r2SCAN+rVV10 predicts that rhombohedral KYSe2 (R-3m) has a decomposition energy for Se(s) loss of 4.12 eV per Se atom and a first-step mass loss due to Se release of 55.2 %.